## hafnium tin carbide (Hf<sub>2</sub>SnC) (space group R3m, No. 160)
DFT-HSE06 results
calculated band gap: 0.00 eV